Calculated properties

titanium [P6/mmm] by DFT-PBEsol => total magnetic moment per atom 0.00 Bohr magnetons per atom